First-principles data

[r²SCAN+rVV10] N3H in Cc: hole mass (along c) = 16 m_e, hole mass (along b) = 17 m_e
[r²SCAN+rVV10] Cu2As4S3Cl2 in No. 11: hole mass (along b) = 2.4 m_e, hole mass (at 20° from the normal to the ab plane) = 6.3 m_e, hole mass (at 20° from a) = 10 m_e
[r²SCAN] Ba2HgTeO6 in No. 12: hole mass (at 8° from a) = 0.95 m_e, hole mass (along b) = 1.4 m_e, hole mass (at 8° from the normal to the ab plane) = 1.6 m_e
[r²SCAN+U+rVV10] RbCoSeCl6 in No. 1: hole mass (at 2° from [10−1]) = 2.5 m_e
[r²SCAN+rVV10] Ca5CdSe6 in No. 12: hole mass (at 8° from the normal to the bc plane) = 1.1 m_e, hole mass (across that direction) = 1.1 m_e
[r²SCAN+rVV10] Cs3NaSe2 in No. 72: hole mass (along c) = 1.7 m_e, hole mass (along a) = 3.9 m_e
[r²SCAN] AgAlS2 (silver aluminium sulfide) in No. 166: hole mass (in the ab plane) = 0.65 m_e, hole mass (along c) = 1.1 m_e
[r²SCAN] Ba2ZnO3 in No. 15: hole mass (along a) = 1.2 m_e, hole mass (normal to the ab plane) = 19 m_e, hole mass (along b) = 36 m_e
[r²SCAN] Sr2Mn2O4Se in Pnma: hole mass (along c) = 0.34 m_e, hole mass (along a) = 2.0 m_e
[r²SCAN] Pb3MgTa2O9 in P-3m1: hole mass (in the ab plane) = 0.55 m_e, hole mass (along c) = 0.58 m_e
[r²SCAN] NaMg4(AsO4)3 in No. 122: hole mass (in the ab plane) = 7.6 m_e
[r²SCAN] K3EuV2O8 in P21/m: hole mass (along b) = 4.7 m_e
[r²SCAN+rVV10] WMo2Te4Se2 in No. 156: hole mass (in the ab plane) = 0.53 m_e
[r²SCAN+rVV10] C7H12NO5P in P-1: hole mass (along a) = 2.8 m_e, hole mass (at 10° from b) = 47 m_e
[r²SCAN+rVV10] SbF3 (antimony(III) fluoride) in No. 40: hole mass (along b) = 2.3 m_e, hole mass (along c) = 2.3 m_e, hole mass (along a) = 4.0 m_e
[r²SCAN] NaLi2IrCl6 in No. 146: hole mass (in the ab plane) = 3.5 m_e, hole mass (along c) = 2.6 m_e